| crystal | symmetry | case | method | calculated minimum direct energy gap [eV] | measured |
|---|---|---|---|---|---|
| ordered MgS$_{0.5}$Te$_{0.5}$ | P3m1, no. 156 | - | B3LYP | 2.818 | - |
| magnesium orthosilicate | I$\bar{4}$2d, no. 122 | at 3 GPa | DFT-LDA | 5.289 | Mg2SiO4 (forsterite, Pnma) at ambient pressure: band gap = 8.8 eV (298 K, approximate value) |
| ordered Cd$_{0.5}$Zn$_{0.5}$S | I$\bar{4}$2d, no. 122 | on the lattice of MgZnS2 | vdW-DF-cx | 1.585 | - |
| ordered MgS$_{0.25}$Se$_{0.75}$ | R3m, no. 160 | - | GW (G₀W₀@r2SCAN) | 4.469 | - |
| ordered Mg$_{0.75}$Zn$_{0.25}$O | Cmmm, no. 65 | - | r2SCAN0 | 6.602 | - |
| LaCuSeTe | R-3m | - | HSE06 hybrid DFT | 1.551 | - |
| RbLaSnBr$_6$ | P312, no. 149 | -1% biaxial strain in the (11-20) plane | HSE06 hybrid DFT | 4.282 | - |
| CaAu$_2$O$_4$ | I4$_1$/a, no. 88 | - | HISS+SOC | 4.218 | - |
| AgCd2InS4 | I-42m | - | WC | 0.686 | - |
| CsRb$_2$AsF$_6$ | R3, no. 146 | - | mBEEF | 4.998 | - |
| LiCuAl$_2$S$_4$ | I$\bar{4}$, no. 82 | - | GW (G₀W₀@r2SCAN) | 3.456 | - |
| CdTiTeO6 | P312 | - | GW (G₀W₀@r2SCAN) | 4.668 | - |